an oxygen vacancy near the a-SiO2/β-Ga2O3(-201) interface (1.7 Å into the β-Ga2O3 from interface 1, at a site bonded to 3 Ga) was studied in TASK (remark: one site in one model; shallow levels aren't counted; a nearby site is lower; a lower state of another sort isn't counted), where its thermodynamically stable charge state with Fermi level at the valence band edge of β-Ga2O3 equals 2 e and its thermodynamically stable charge state with Fermi level at the conduction band edge of β-Ga2O3 equals 0.00 e.